DFT results

| Formula | Space group | Functional | Remark | Result |
|---|---|---|---|---|
| CaMgSiS4 | Pnma | r²SCAN | - | net magnetic moment 0.00 μB/atom |
| NaLuO2 | R-3m | r²SCAN | - | bulk modulus 98 GPa |
| rhombohedral Nd2BeTiO6 (neodymium beryllium titanium oxide) | R-3 | r²SCAN | 4f moments left out | net magnetic moment 0.00 μB/atom |
| lanarkite-type Pb2O5Se | - | r²SCAN | - | formation energy -1.12 eV/atom |
| monoclinic K2SrHgF6 (potassium strontium mercury fluoride) | P21/c | r²SCAN | - | formation energy -2.91 eV/atom |
| cubic Y2RuGe (yttrium ruthenium germanide) | Fm-3m | r²SCAN | - | density 6.96 g/cm³; energy above competing phases 218 meV/atom; cohesive energy 5.11 eV/atom; states at Fermi level 0.51 per eV per atom |
| alpha-AgGaO2 | R-3m | r²SCAN+rVV10 | - | density 7.35 g/cm³; energy above competing phases -67 meV/atom; cohesive energy 4.44 eV/atom |
| tetragonal LiGaSnO4 (lithium gallium tin oxide) | P4122 | r²SCAN+rVV10 | - | density-of-states mass of the electrons 0.35 mₑ; electron mass in the lightest direction 0.35 mₑ; electron mass in the heaviest direction 0.36 mₑ; electrons' distance to the next band at their edge 2.51 eV; density-of-states mass of the holes 15.72 mₑ; hole mass in the lightest direction 4.25 mₑ |